With r²SCAN, we obtain for Ag2CrF8 in No. 2 (remark: has imaginary modes; without LO-TO splitting) an ω_max(Γ) of 634 1/cm.
Calculations on CuMgZnF6 in No. 102 with r²SCAN (remark: without LO-TO splitting) yield an ω_max(Γ) of 534 1/cm.
Calculations on scheelite-type AgIO4 with r²SCAN (remark: without LO-TO splitting) yield an ω_max(Γ) of 796 1/cm.
With r²SCAN, we obtain for TlTa3O6(SeO3)2 in No. 164 (remark: has imaginary modes; without LO-TO splitting) an ω_max(Γ) of 1039 1/cm.